Calculated properties

PBEsol run on InGa5As3Sb3 (space group Pm), neutral Sb vacancy (next to 4 Ga), 24-atom cell, from the pure elements (remark: doubtful) finished: formation energy = 2.34 eV
r2SCAN+SOC run on TiW₂Al₅ (space group P4/mmm, No. 123), neutral Ti vacancy, relative to the pure elements, supercell of 32 atoms finished: formation energy = 1.46 eV